According to r²SCAN, H at the grain boundary of a Σ7 (321)[1̄11] symmetric tilt bicrystal of bcc Mo (interstitial, 1.08 solute atoms per nm²) has a minimum H-Mo distance of 1.93 Å, a net Bader charge of the H solute atom of -0.50 e and an expansion normal to the boundary relative to the clean boundary of 0.02 Å.